DFT results

1. RhSi (Pnma), chromium-on-silicon substitution, rich limits from the elemental reference phases or the onset of spontaneous vacancy formation, neglecting secondary compound phases: PBEsol on r²SCAN geometries (remark: not checked against measurements) solution energy (Rh-rich, Cr from bulk Cr) 1.56 eV, solution energy (Si-rich, Cr from bulk Cr) 3.33 eV
2. W2N (I41/amd), Ni on N's site: optB86b-vdW on r²SCAN geometries (remark: not checked against measurements; the host's order may not be its lowest) solution energy (against bulk Ni and N2) 3.92 eV